With DFT (LDA), we obtain for ScFeO₃ [#99] (remark: doubtful: it includes the strain energy of another functional's geometry) an energy of formation of -2.50 eV/atom. Calculations on Hg₃Zn₄Te₇ [#8] with BEEF-vdW (remark: doubtful: it includes the strain energy of another functional's geometry) yield an energy of formation of -0.27 eV/atom. Calculations on NiCo₂Sn₂ [#51] with DFT (r2SCAN) (remark: doubtful: it includes the strain energy of another functional's geometry) yield an energy of formation of 0.01 eV/atom. With r²SCAN+rVV10, we obtain for anti-Ruddlesden–Popper Ca₄Bi₂O (remark: doubtful: it includes the strain energy of another functional's geometry) an energy of formation of -1.76 eV/atom. Calculations on Mo₂Nb₂CN [#156] with RPA@r²SCAN yield an energy of formation of -0.40 eV/atom. With GAM, we obtain for Ni2SSe [P-4m2] (remark: doubtful: it relaxed to a cell whose proportions differ from the given one's by over 8%) an energy of formation of -0.03 eV/atom. Calculations on Cd2HgSSe2 [Cmc21] with hybrid DFT (HSE06) yield an energy of formation of -0.58 eV/atom. Calculations on HfZrC₂ [#164] with WC (remark: doubtful: it includes the strain energy of another functional's geometry) yield an energy of formation of -0.94 eV/atom. Calculations on V₄Mo₃Ru₂ [#164] with DFT-PBEsol yield an energy of formation of -0.20 eV/atom. Calculations on NiAuAl₄ [#156] with PET-OMat-S (machine-learned potential) yield an energy of formation of -0.22 eV/atom. Calculations on Cu₂SnSe₂Te [#44] with PET-MAD-S 1.6 (machine-learned potential) yield an energy of formation of -0.28 eV/atom. With DFT (r2SCAN), we obtain for Sc₃IrZn₂ [#139] (56% unlike-species pairs, I4/mmm ordering) an energy of formation of -0.69 eV/atom. With MACE-MPA-0 (machine-learned potential), we obtain for WCu7 [I4/mmm] an energy of formation of 0.25 eV/atom. Calculations on Sn6CSe2 [C2/m] with TM yield an energy of formation of 0.09 eV/atom. Calculations on BaAg₂AlSe₄ [#23] with DFT (LDA) (remark: doubtful: it includes the strain energy of another functional's geometry) yield an energy of formation of -0.86 eV/atom. Calculations on NbCoNiCu [#47] with RPA@r²SCAN (remark: doubtful: it includes the strain energy of another functional's geometry) yield an energy of formation of 0.04 eV/atom. With DFT-PBEsol, we obtain for Pb₂Si₃C₂Ge₃ [#160] an energy of formation of 0.50 eV/atom. With PET-OMat-S (machine-learned potential), we obtain for Ta₂Mo₄C₃ [#8] an energy of formation of -0.31 eV/atom. With r²SCAN+D3(BJ)-ATM, we obtain for Hf₄ZrSSe₉ [#156] an energy of formation of -1.59 eV/atom. Calculations on HfTi5Si4 [P4/m] with SCAN (remark: doubtful: it includes the strain energy of another functional's geometry) yield an energy of formation of -0.77 eV/atom. With DFT (r2SCAN), we obtain for LaScPtCoZn₄ [#38] an energy of formation of -0.41 eV/atom. With DFT-PBEsol, we obtain for ZrNb₂MoGe₄ [#166] an energy of formation of -0.24 eV/atom. Calculations on TaTiPt10 [Pmmm] with DFT-PBEsol yield an energy of formation of -0.58 eV/atom. With PET-MAD-S 1.6 (machine-learned potential), we obtain for Au2Ga2Se3S [Fmm2] an energy of formation of -0.16 eV/atom.